First-principles data

At the DFT-PBEsol level, neutral V_Te (6-fold site) in Nb3Te4 (P63/m) (supercell size: 28 atoms) shows an electronic density of states near the Fermi level (within about 0.4 eV) of 0.414 states/eV per atom. According to DFT-PBEsol, NiCuAl (P3m1) has an electronic density of states near the Fermi level (within about 0.4 eV) of 0.600 states/eV per atom.